Computed values

Crystal & Method & Remark & Added thickness [Å] & Energy per cation from its crystalline oxide [eV] \\
\hline
a-SiO2/(Ba,Y)Ox/a-HfO2 (Ba:Y = 75:25 in the interlayer) & r2SCAN & a learned potential made the glass & 2.96 & -1.12 \\
SnO_x-inserted amorphous SiO2/HfO2 & r2SCAN & a learned potential made the glass & 2.79 & 0.857 \\